Computed values

crystal & case & functional & remark & excess normal force per unit width per face along the 6.37 Å cell edge (positive in tension) [N/m] & excess in-plane normal force per unit width per face perpendicular to the 6.37 Å cell edge (positive in tension) [N/m] & excess shear stress per face along the 6.37 Å cell edge (absolute value) [N/m] \\
\hline
(0001) slab in vacuum with 6 cation layers cleaved from bulk wurtzite GaN (space group P6_3mc) & 2×2 cell, with 2 × (OH⁻ added on the positive face and H⁺ added on the negative face) per 35 Å² cell & r2SCAN+rVV10 & not checked against measurements; includes the effect of the field from its faces' net charge & -1.20 & -0.49 & 0.59 \\